Simulation summary

TiNb2CN2 [I4mm, no. 107], applied [001]–[100] shear of +2.25%
functional: GGA-PBE
mean distance to the closest neighbouring atom: 2.153 Å
d_min(C–first shell): 2.074 Å
maximum first-shell bond length around carbon: 2.200 Å

Fe3Co4Ni2Si3 [P-3m1, no. 164], +2% equibiaxial strain in (0001), other strain components zero
functional: GGA-PBE
mean distance to the closest neighbouring atom: 2.430 Å
d_min(Si–first shell): 2.401 Å
maximum first-shell bond length around silicon: 2.854 Å

CoSb2 [Pnnm, no. 58], -3% equibiaxial strain in (010), other strain components zero
functional: GGA-PBEsol
mean distance to the closest neighbouring atom: 2.473 Å
d_min(Co–first shell): 2.473 Å
maximum first-shell bond length around cobalt: 2.481 Å

Ti8C5 [R-3m], +3% biaxial strain in the (0001) plane, other dimensions held
functional: r²SCAN
mean distance to the closest neighbouring atom: 2.147 Å
d_min(C–first shell): 2.132 Å
maximum first-shell bond length around carbon: 2.218 Å

Sc2LaAlO6 [R3, no. 146], at the lattice parameters of Sc2InAlO6
functional: GGA-PBEsol
mean distance to the closest neighbouring atom: 1.972 Å
avg. NN distance at the La site (6 neighbors): 2.477 Å

Ti2IrPtSi4 [Pm], +0.75% shear strain between [010] and [100]
functional: GGA-PBEsol
mean distance to the closest neighbouring atom: 2.393 Å
d_min(Ir–first shell): 2.397 Å
maximum first-shell bond length around iridium: 2.582 Å

WSeTe, 2D sheet, under an in-plane biaxial strain of -1%
functional: GGA-PBEsol
mean distance to the closest neighbouring atom: 2.588 Å
thickness between the outermost atoms: 3.521 Å
d_min(W–first shell): 2.531 Å
maximum first-shell bond length around tungsten: 2.700 Å

Yb2SnTiO6 [P4/mmm, no. 123], at the lattice parameters of Eu2SnTiO6
functional: GGA-PBEsol
mean distance to the closest neighbouring atom: 2.106 Å
avg. NN distance at the Yb site (12 neighbors): 2.810 Å

CdZnO2 [P4mm, no. 99], at the lattice parameters of CdSnO2
functional: rev-vdW-DF2
mean distance to the closest neighbouring atom: 2.061 Å
avg. NN distance at the Zn site (4 neighbors): 2.009 Å

ZrTiO4 [Cmmm, no. 65], applied [100]–[001] shear of +2.25%
functional: GGA-PBE
mean distance to the closest neighbouring atom: 2.003 Å
d_min(O–first shell): 1.976 Å
maximum first-shell bond length around oxygen: 2.129 Å

Hg2SSe [R3m, no. 160], at the lattice parameters of Cd2SSe
functional: GGA-PBEsol
mean distance to the closest neighbouring atom: 2.551 Å
avg. NN distance at the Hg site (4 neighbors): 2.582 Å

LaYTe6, 2D sheet, under an in-plane biaxial strain of +0.75%
functional: GGA-PBEsol
mean distance to the closest neighbouring atom: 3.138 Å
thickness between the outermost atoms: 9.180 Å
d_min(Y–first shell): 3.181 Å
maximum first-shell bond length around yttrium: 3.279 Å

Ti3InC [Pm-3m, no. 221], at the lattice parameters of Sc3InC
functional: GGA-PBEsol
mean distance to the closest neighbouring atom: 2.440 Å
avg. NN distance at the Ti site (2 neighbors): 2.253 Å

TaZrSi2 [R-3m, no. 166], at the lattice parameters of TaNbSi2
functional: GGA-PBEsol
mean distance to the closest neighbouring atom: 2.531 Å
avg. NN distance at the Zr site (6 neighbors): 2.590 Å

SrZrO3 [Pm-3m, no. 221], at the lattice parameters of SrRuO3
functional: GGA-PBE
mean distance to the closest neighbouring atom: 2.146 Å
avg. NN distance at the Zr site (6 neighbors): 1.981 Å

W5Mo [Cmmm, no. 65], -3% strain along the [100] axis, no transverse cell relaxation
functional: GGA-PBE
mean distance to the closest neighbouring atom: 2.719 Å
d_min(Mo–first shell): 2.712 Å
maximum first-shell bond length around molybdenum: 2.733 Å